Computed values

rev-vdW-DF2 gives the band of the O-H stretch of OH bonded to Hf and Si (one mode per cell) at the reacting site before the step Hf-O-H* + ZnEt2 → Hf-O-ZnEt* + C2H6 (earlier: HfCl4 binds at O-H and loses Cl as HCl, then H2O replaces the grafted group's Cl with OH, releasing HCl (three times)) on α-cristobalite SiO2(101) surface with 4.9 single silanol groups per nm² (1.6 nm² cell) (remark: not checked against measurements) an infrared intensity (per cell, field normal to the surface) of 14 km/mol.